Calculated properties

r2SCAN gives RuTi2Zn (space group P4/mmm, tetragonal) (-1% uniaxial strain along [001]) a strain averaged over the two transverse directions of 0.305 %.
r2SCAN predicts that MoNZr (space group P4/nmm, tetragonal) (-0.5% uniaxial strain along [110]) has a strain averaged over the two transverse directions of 0.115 %.
HSE06 predicts that In3AlP2As2 (space group P3m1) (-3% uniaxial strain along [1-100]) has a strain averaged over the two transverse directions of 0.802 %.
r2SCAN gives Al6InN7 (space group R3m, rhombohedral) (-0.5% uniaxial strain along [0001]) a strain averaged over the two transverse directions of 0.087 %.